Computed values

Mo2Se3S in P3m1, No. 156
functional: r2SCAN+rVV10
bulk modulus B0: 52 GPa

BaTaS3 in P63/mmc, No. 194
functional: r2SCAN meta-GGA
bulk modulus B0: 54 GPa

Li2EuGeSe4 in I-42m
functional: r2SCAN meta-GGA
bulk modulus B0: 38 GPa

LiCaMgSiN3 in C2/m, No. 12
functional: r2SCAN meta-GGA
bulk modulus B0: 110 GPa